Calculated properties

Crystal	Symmetry	Method	Mean bond length between the Sn site and its 4 nearest neighbours [Å]
ordered Sn0.25Si0.75	C2, no. 5	DFT (PBE)	2.659